Calculated properties

| Crystal | Space group | System | Functional | Remark | Result |
|---|---|---|---|---|---|
| rhombohedral Hf2CO | R-3m, no. 166 | - | MACE-MPA-0 (machine-learned potential) | - | softest optical mode frequency at q = 0 (negative if unstable) 95.29 1/cm |
| monoclinic Al4GeO8 | C2/m, no. 12 | - | GGA-PBEsol | - | effective mass of electrons 0.41 m₀ |
| nickeline (nickel arsenide) | - | (10-10) face, slab thickness = 12.6 Å | GGA-PBE | - | electronic density of states near the Fermi level (within about 0.2 eV) 0.634 states/eV per atom |
| trigonal Fe2Co6NiSi3 | P-3m1, no. 164 | - | GGA-PBEsol | - | formation energy -0.40 eV/atom |
| trigonal VCr2Ta3C6 | P3, no. 143 | - | PET-OMat-S (machine-learned potential) | - | incompressibility 287 GPa |
| wurtzite zinc oxide(10-10) surface | P63mc, no. 186 | slab thickness = 14.0 Å | Tersoff (force field) | - | specific surface energy 0.59 J/m2 |
| rhombohedral BiSbTe3 | R3m, no. 160 | nanosheet, thickness of 2 layers | vdW-DF | - | theoretical direct gap E_g,dir 0.590 eV |
| orthorhombic Ag3Cu3In2 | Pmm2, no. 25 | - | MACE-MPA-0 (machine-learned potential) | doubtful: it relaxed to a cell whose proportions differ from the given one's by over 8% | incompressibility 56 GPa |